substitutional indium on an ruthenium site in a-Ru50Ti50, mean across local environments, one per site by PBEsol on r²SCAN geometries (remark: the same calculation in r2SCAN missed its lab check; a learned potential made the glass; some hops end in hardly any well; sites were chosen for an easy hop of the host's atom) => E_a(vacancy hop) − E_a(Ru self-hop), from barrier difference minus vacancy binding -0.59 eV
Ge on Ru's site in amorphous Ru80P20, mean over sites by DFT (r2SCAN) (remark: this method missed its lab check; a learned potential made the glass; sites were chosen for an easy hop of the host's atom) => E_a(vacancy hop) − E_a(Ru self-hop), from barrier difference minus vacancy binding -0.49 eV
substitutional zinc on an ruthenium site in a-Ru50Ti50, mean across local environments, one per site by RPBE on r²SCAN geometries (remark: the same calculation in r2SCAN missed its lab check; a learned potential made the glass; sites were chosen for an easy hop of the host's atom) => E_a(vacancy hop) − E_a(Ru self-hop), from barrier difference minus vacancy binding -0.18 eV
substitutional antimony on an ruthenium site in a-Ru50Ta50, mean across local environments, one per site by RPBE on r²SCAN geometries (remark: the same calculation in r2SCAN missed its lab check; a learned potential made the glass; only 1 site gave a value; sites were chosen for an easy hop of the host's atom) => E_a(vacancy hop) − E_a(Ru self-hop), from barrier difference minus vacancy binding -0.71 eV
substitutional sodium on an ruthenium site in a-Ru80P20, mean across local environments, one per site by PBEsol on r²SCAN geometries (remark: the same calculation in r2SCAN missed its lab check; a learned potential made the glass; only 1 site gave a value; sites were chosen for an easy hop of the host's atom) => E_a(vacancy hop) − E_a(Ru self-hop), from barrier difference minus vacancy binding -2.04 eV